crystal & space group & method & remark & electron effective mass m* [m0] \\
\hline
Ga3AlBSb5 & Imm2 & TASK & - & 0.07 \\
CdHgZnTe3 & P3m1, No. 156 & DFT-r2SCAN & - & 0.05 \\
HfGeSi2O8 & Immm & DFT-r2SCAN & - & 0.39 \\
NaCd2AlS4 & I-42m, No. 121 & DFT-PBEsol & - & 0.21 \\
Zn2Ge2P3Bi & C2, No. 5 & r2SCAN+SOC & - & 0.09 \\
HgPbS2 & Cm, No. 8 & DFT-r2SCAN & doubtful & 0.63 \\
InAlPSb & Pm, No. 6 & TM & - & 0.12 \\
Cu2InAlSeS3 & P1, No. 1 & DFT-r2SCAN & - & 0.17 \\
P2S3 & Pnma & PBEsol+D3(BJ) & - & 0.34 \\
AlSc3O6 & R3, No. 146 & HLE16 & doubtful & 3.03 \\
LiZn2GaO4 & I-42m, No. 121 & HISS & - & 0.35 \\
TaRuBi & F-43m & TASK & - & 0.21 \\
Be2Cd2STe3 & Pmm2, No. 25 & DFT-PBEsol & - & 0.16 \\
N4S5 & P2_1, No. 4 & r2SCAN+D3(BJ) & doubtful & 1.51 \\
CaCd2ZnTe4 & I-4, No. 82 & MS-B86bl & - & 0.14 \\
CdMg4O5 & I-4m2, No. 119 & mTASK & - & 0.55 \\
CuAgV2O6 & R3, No. 146 & MGGAC & doubtful & 2.10 \\
ScGaAu2O6 & P2/m, No. 10 & DFT (LDA) & doubtful & 3.23 \\
Ca2CdZn2Te5 & I-4m2, No. 119 & DFT-PBEsol & - & 0.15 \\
MgZn2F6 & P-31m, No. 162 & mTASK & - & 0.56 \\
InGa2Al2P5 & Imm2, No. 44 & DFT-PBEsol & - & 0.34 \\
Mg3Cd3Se2Te4 & P3m1 & GLLB-SC & - & 0.16 \\
Tl2NiBr5 & I4mm, No. 107 & DFT-HSE06 & - & 0.92 \\
Hg2MgSSe2 & P3m1 & DFT-HSE06 & - & 0.07 \\